Calculated properties

hexagonal Sc3RuCo2Sn3(10-10) surface in P-62m, hexagonal, film thickness 19.2 Å by PBEsol => density of states within about 0.2 eV of the Fermi level 0.715 states/eV per atom, spin polarisation near the Fermi level 0.04 %, largest spin moment on one atom 0.299 μB
rhombohedral RbNaTlBi(11-20) surface in R3m, rhombohedral, film thickness 5.3 Å by HSE06 => ionization energy 2.63 eV
tetragonal Zn5SeTe4(100) surface in I-4m2, tetragonal, film thickness 8.5 Å by PBEsol => surface energy 0.33 J/m2
orthorhombic RbAsO2 in Pbcm, orthorhombic, neutral interstitial lithium atom (Li_i), 32-atom supercell by PBEsol => net spin moment of the cell 1 μB, largest spin moment on one atom 0.111 μB
trigonal SrVZnF6 in P312, trigonal by r2SCAN => calculated widest gap near the Fermi level 1.281 eV, calculated gap between filled and empty levels 1.281 eV
VTaC2 in C2/m by PET-MAD-S 1.6 (machine-learned potential) (remark: without LO-TO splitting) => top optical phonon 710 cm-1
orthorhombic SrNi2ZnF8(100) surface in Cmmm, orthorhombic, film thickness 10.2 Å by r²SCAN+rVV10 => ionization energy 7.36 eV
Rb2K4SbBi in P-6m2 by AM05 => calculated gap between filled and empty levels 0.101 eV
monoclinic Ti7MoCN3 in Cm, monoclinic, neutral titanium vacancy (VTi) (site 6 of 7), 36-atom supercell by r²SCAN+SOC => density of states within about 0.4 eV of the Fermi level 0.547 states/eV per atom
orthorhombic CaLa2Zn in Immm, orthorhombic by PET-OMat-S (machine-learned potential) => lowest optical phonon at the zone centre (negative if imaginary) 37.44 cm⁻¹
xifengite (Fe5Si3), beryllium substitutional on silicon (BeSi), 1-in-12 replacement by MACE-MPA-0 (machine-learned potential) => substitution energy 0.80 eV
monoclinic Mg2CdZnO4 in Pm, monoclinic, gallium substitutional on cadmium (GaCd) (site 1 of 2), 1-in-4 replacement by HSE06 => substitution energy -1.17 eV
monoclinic Ag2CdSnS3Se in Cm, monoclinic, lead substitutional on silver (PbAg), 1-in-8 replacement by HSE06 => calculated widest gap near the Fermi level 1.243 eV, calculated gap between filled and empty levels 0.000 eV
monoclinic Cs2SrZn2S4(010) surface in C2/m, monoclinic, film thickness 6.1 Å by PBEsol => surface energy 0.56 J/m2
rhombohedral La3Mn2Sb3O14 in R-3m, rhombohedral by PBEsol => calculated gap between filled and empty levels 0.000 eV
tetragonal Ba2InGa7 in P-4m2, tetragonal, neutral gallium vacancy (VGa) (site 2 of 5), 30-atom supercell by r2SCAN => mean outward shift of the defect site's first shell of neighbours 0.098 Å, largest shift of a host atom 0.148 Å
monoclinic Nb2Mo2C3 in C2/m, monoclinic, scandium substitutional on niobium (ScNb), 1-in-8 replacement by r2SCAN => lattice constant a 10.43 Å, lattice constant b 3.120 Å, lattice constant c 5.380 Å, mean distance from the doped site to its 5 nearest neighbours 2.269 Å, change in volume per atom 0.504 %
K2HgSnTe4 in I-42m by r2SCAN => energy of formation -0.69 eV/atom
TaRh in Pmma, (100) surface, 6.8 Å film by HSE06 => calculated band gap 0.00 eV; vs experimental value: bulk TaRh (phase not stated): band gap = 0 eV (a metal, no gap)
tetragonal CdZnPbGeAs4 in I-4, tetragonal by PET-OMAD-S (machine-learned potential) => elastic constant C44 30.87 GPa, highest zone-centre vibration of the computed cell 242.0 cm⁻¹, energy of mixing from CdZnGe2As4 and CdZnPb2As4 in the I-4 structure 14.33 meV/atom, Poisson's ratio (Hill average) 0.310, longitudinal speed of sound in a polycrystal 3.772 km/s, transverse speed of sound in a polycrystal 1.979 km/s
tetragonal Mg5In2Ga(100) surface in I4/mmm, tetragonal, film thickness 11.1 Å by PET-OMAD-S (machine-learned potential) => surface energy 0.62 J/m2
tetragonal CaPt4Ge2(001) surface in P4_2/mnm, tetragonal, film thickness 9.8 Å by TM => work function 4.44 eV
hexagonal Ti2MoAlC2 in P6_3mc, hexagonal, indium substitutional on aluminum (InAl), 1-in-8 replacement by HSE06 => density of states within about 0.4 eV of the Fermi level 0.259 states/eV per atom
tetragonal Zr3Au(110) surface in P4/mmm, tetragonal, film thickness 4.5 Å by r²SCAN+SOC => work function 3.94 eV